Boltzmann transport at a constant relaxation time (r2SCAN's bands fitted to HSE06's, with spin-orbit coupling) gives Cd1 S5 Zn4 (space group R3m, no. 160) an n-type PF_best/PF_worst at 600 K and the optimal doping for the best axis of 1.1, a best-to-worst-axis S²σ ratio at 600 K, at the hole concentration that maximizes the best-axis S²σ of 15.0 and a p-type Fermi surface complexity factor N$_{v}$*K* (10²¹ cm⁻³, 600 K) of 0.6.